Simulation summary

compound; method; areal energy density of the interface [J m-2]
Sn on InP(110); DFT (r2SCAN); 0.441
TiGe2/CdSe(0001) interface; DFT (r2SCAN); 0.532